1. lanthanum gallium nitride La2GaN (#63), (001) face: r²SCAN surface energy 0.71 J/m2
2. MnCo5Ga6 (Immm), (100) surface: r²SCAN surface energy 1.36 J/m2
3. ordered CuGa0.125Al0.875O2 (01-12) (#166): r²SCAN surface energy 1.05 J/m2
4. ordered Mg0.25Zn0.75O (100) (#31): r²SCAN surface energy 1.27 J/m2